Simulation summary

Calculations on a Rh monomer at a close-packed step on Cu(100) with r2SCAN+rVV10 (remark: the adatom is metastable, as it's lower once it enters or rearranges the surface) yield a d_NN(Cu) at the step foot of 2.44 Å, a Bader partial charge at the base of the step of -0.31 e and a Hirshfeld local magnetic moment magnitude at the bottom of the step of 0.00 μB.
With transition-state theory on r2SCAN+rVV10, we obtain for HfCl4 adsorbed on a full inhibitor layer of butanethiol (bound by BuSH → C4H9* + S* + ½ H2; 2.7 per nm²) on bare W(110) slab (1.48 nm² supercell, gas pressure 10 Pa) (remark: not checked against measurements; with estimated vibrations) a log10(equilibrium coverage) of the molecularly adsorbed species at 250 °C, as a fraction of sites and with reactions neglected of -7.7.
Calculations on a substitutional Br impurity at the O site (Br_O) in monoclinic hafnium(IV) oxide (P21/c) (3-coordinate O site, mean O–Hf bond length 2.08 Å, spin-only moments 1 μB (charge +2) and 0 μB (charge +1)) with HSE06 (remark: it has rearranged away from the named sites; one charge is never the lowest (negative U)) yield a ΔQ (+2/+1) of 4.23 amu^½ Å and a maximum atomic displacement between charge states +2 and +1 of 0.32 Å.
With PBE0-D3(BJ)//ωB97X-D3(BJ), we obtain for the removal of one oxygen atom from an isolated TiOBr2 molecule to leave TiBr2 (remark: not checked against measurements) a D_0 of 6.27 eV.
Calculations on the gas-phase dissociative ionization e⁻ + Ti(C5Me5)(OMe)3 → Ti(OMe)3⁺ + C5Me5 + 2 e⁻ with B2GP-PLYP-D3(BJ)//ωB97X-D3(BJ) (remark: not checked against measurements) yield a thermodynamic energy threshold E_thr at 0 K of 9.71 eV.
With ωB97X-D3(BJ), we obtain for the product complex of the gas-phase ligand exchange Rh(CH2CHCH2)(CO)2 + SiH3N(CH3)2 → Rh(N(CH3)2)(CO)2 + SiH3CH2CHCH2 (multiplicity = 1) a distance between the Si and C atoms that become bonded in the reaction of 1.91 Å and a Mayer bond order of the Si–C bond formed in the reaction of 0.97.
With HSE06//r2SCAN+rVV10, we obtain for the removal of one surface atom as TiF4(g) on rearranged form of fluorinated rutile TiO2(110), with terminal F and bridging F, after replacing 3.5 O per nm² by 2 F each (1.15 nm² cell) (remark: not checked against measurements; a rebuilt layer, which a real surface needn't reach; an upper bound; sensitive to the slab's thickness) an energy cost of removal at the easiest site found, with any ligands abstracted from the surface of 0.78 eV.
Calculations on the (3 1 1) surface plane of nickel disilicide (NiSi2) (Fm-3m) (outer planes as cut: Si/Si/Ni/Si at depths of 0.0/0.8/1.2/1.6 Å) with RPBE//rev-vdW-DF2 (remark: not checked against measurements) yield a surface energy σ (at mid-range chemical potentials) of 1.2 J/m2.
Calculations on a Zn atom (bonded to 4 O; 3.80 Å from the defect) at interstitial H (charge -1; as H on metal; nearest metals In at 1.8 Å, Zn at 2.1 Å, In at 2.8 Å, Ga at 3.1 Å and Zn at 3.3 Å) in amorphous InGaZnO4 (cooled at 270 K/ps) with LAK on r2SCAN geometries (remark: such values missed their lab check; a learned potential made the glass; usually not the lowest form at this charge; includes a lasting rearrangement of the glass) yield a zinc-67 quadrupolar coupling C_Q of -27.3 MHz.
Calculations on the gas-phase reaction TiF4(AsH3) → TiF4 + AsH3 with PBE0-D3(BJ) yield an initial-state Ti-As bond length for the ligand that is lost of 3.098 Å, a total bond order to the leaving ligand (Wiberg-Mayer analysis) of 0.19, a relaxed force constant of the cleaved bond, before cleavage of 10 N/m, a Q_Bader(L), L = leaving ligand, reactant geometry of 0.08 e and a D_e (frozen fragment geometries) of 33 kJ mol⁻¹.
With r2SCAN + a Boltzmann size-effect model, we obtain for ScPd (Pm-3m) ((001) top surface, current in that plane and perpendicular to [100], single crystal with fully diffuse surfaces) (remark: not checked against measurements; its bulk resistivity comes from a calculation that missed its lab check) a resistivity of a 5 nm wide square wire at 295 K of 19.3 uOhm cm, a resistivity of a 10 nm wide square wire at 295 K of 14.9 uOhm cm and a resistivity of a 20 nm wide square wire at 295 K of 12.6 uOhm cm.
Calculations on a Zn atom (neighbours O at 1.91, 2.00, 2.07 and 2.41 Å; H at 1.65 Å; nearest metal Zn at 2.86 Å; 1.65 Å from the defect) at an O vacancy holding one H (charge -1; as H on metal; the missing O was bonded to 4 Zn; nearest metals Zn at 1.3 Å, Zn at 1.7 Å, Zn at 1.7 Å, Zn at 2.8 Å and In at 3.3 Å) in amorphous indium-zinc oxide (1:3 In:Zn) with LAK ΔSCF on r2SCAN geometries (remark: not checked against measurements; a learned potential made the glass; it may ionize in a larger cell; metals trap two of the electrons, and in HSE06 such forms are almost never as stable as charge +1; includes a lasting rearrangement of the glass; without the cell's charged background, about 0.2 eV higher per unit of positive charge) yield a Zn 2p BE shift vs. mean Zn BE of the defect-free film of -0.30 eV.
Calculations on an In atom (bonded to 5 O; 2.07 Å from the defect) at an O vacancy (charge +2; the missing O was bonded to 3 In and 1 Zn; nearest metals In at 2.1 Å, In at 2.2 Å, Zn at 2.3 Å, In at 2.7 Å and Zn at 3.2 Å) in amorphous In-Zn oxide (In:Zn = 2:1) with LAK on r2SCAN geometries (remark: such values missed their lab check, which had only other elements; a learned potential made the glass; includes a lasting rearrangement of the glass; the sign means little, as η is near 1) yield a C_Q(¹¹⁵In) of -320 MHz.
With r2SCAN with HSE06 band edges, we obtain for P in an interstitial position (P_i) in tetragonal lead(II) titanate (each chemical potential set to the energy per atom of the pure element) (remark: a lower state may be missing; not checked against measurements) a formation energy (E_F = E_g/2) of 1.44 eV and a favoured charge state with the Fermi energy at the middle of the band gap of 3 e.
Calculations on a full inhibitor layer of 2,2,6,6-tetramethyl-3,5-heptanedione (enol) (bound by Hthd → C11H19O2* + ½ H2) on bare Ru(0001) (1.57 nm² cell, 1.9 molecules per nm²) with r2SCAN+rVV10 (remark: this method missed its lab check on layers' densities and losses) yield a mean energy of reaction per molecule of -1.63 eV and a reaction energy for returning the most weakly bound molecule to the layer of -1.04 eV.
With RPBE ΔSCF on r2SCAN+rVV10 geometries, we obtain for an O atom (bonded to C) of intact adsorbed CO on clean (110) surface of RuAl (1.00 nm⁻² coverage) (remark: not checked against measurements) an O 1s BE shift (after adding the work function of the surface without adsorbates, reference: O attached to C in CO vapor) of -6.23 eV.